DFT results

| Crystal | Space group | System | Theory | Remark | Lowest optical phonon frequency at Γ (imaginary shown as negative) [cm-1] |
|---|---|---|---|---|---|
| AlCuRu2 | No. 123 | - | DFT (PBEsol) | - | 46.11 |
| Al4Co2NiPt | No. 25 | - | DFT (r2SCAN) | doubtful | 94.26 |
| In3Sr | No. 221 | - | WC | - | 58.18 |
| CoMn2Pt | No. 119 | - | PET-OMat-S (machine-learned potential) | - | 138.7 |
| Fe2Ni3Pd3 | No. 47 | - | DFT (PBEsol) | - | 123.5 |
| Pt2ScSn | No. 63 | - | DFT (PBEsol) | - | 64.07 |
| C20H10N2 | No. 2 | at 4.5 GPa | r2SCAN+D3(BJ) | - | 63.53 |
| CoIn8Zr2 | No. 123 | - | PET-OMat-S (machine-learned potential) | - | 49.76 |
| CdHg4PbSe2Te4 | No. 5 | - | MACE-MPA-0+D3(BJ) (machine-learned potential) | doubtful: it relaxed to a cell whose proportions differ from the given one's by over 8% | 23.40 |
| FeIrSr | No. 74 | - | DFT (PBEsol) | - | 65.68 |
| FeIn5Yb | No. 123 | - | MACE-MPA-0 (machine-learned potential) | not the ground state | 60.65 |
| AlCo5Ti4 | No. 123 | - | PET-OMat-S (machine-learned potential) | - | 74.73 |